## non-crystalline Si3N4 with 4.3 surface NH2 and 4.3 surface NH per square nanometer, reaction [C5H7O2]* + Ru(EtCp)2 → EtCp* + [C5H7O2]Ru(EtCp) (Ru(EtCp)2 = bis(ethylcyclopentadienyl)ruthenium) at a full inhibitor layer of acetylacetone (enol) (bound by Hacac + NH2* → C5H7O2* + NH3; 3.4 per nm²), slab cell with a surface area of 1.16 nm²
rev-vdW-DF2//r2SCAN+rVV10 results
remark: not checked against measurements; from a constrained structure, not a true saddle; its edge-sharing tetrahedra may be unusually reactive; one patch of a glass that a learned potential made; the slab has a lower form
saddle-point energy relative to the isolated reactants: 6.96 eV
ΔE‡ (from the adsorbed state): 7.63 eV

## methylated amorphous SiO2 (a model of SiOCH), with 2.8 Si-CH3 and 1.4 OH per nm², reaction O-H* + RuCp2 → O-Ru(C5H5)* + CpH (RuCp2 = bis(cyclopentadienyl)ruthenium) at a full inhibitor layer of bis(dimethylamino)dimethylsilane (bound by SiMe2(NMe2)2 + H* → SiC4H12N* + C2H7N; 0.7 per nm²), 1.45 nm² cell
rev-vdW-DF2//r2SCAN+rVV10 results
remark: not checked against measurements; one patch of a glass that a learned potential made; the slab may have a lower form
saddle-point energy relative to the isolated reactants: 1.90 eV
ΔE‡ (from the adsorbed state): 2.47 eV
ΔETS = ETS(with inhibitor) − ETS(without inhibitor), best site on each surface: 0.53 eV
E(adsorbed products) − E(separated reactants): 1.06 eV
ΔE, separated reactants → separated products: 2.60 eV